| formula | system | theory | remark | length of the Ni-C bond being cleaved [Å] | Mayer bond order of the scissile nickel–carbon bond | length of the H-Cl bond being cleaved [Å] | Mayer bond order of the scissile hydrogen–chlorine bond | Ni···Cl separation in the nascent bond [Å] | Mayer bond order of the developing nickel–chlorine bond |
|---|---|---|---|---|---|---|---|---|---|
| transition state of the gas-phase protolysis NiCp(NO) + HCl → NiCl(NO) + CpH | on the singlet potential energy surface | ωB97X-D3(BJ) | spin-contaminated | 2.12 | 1.09 | 1.34 | 0.79 | 2.47 | 0.33 |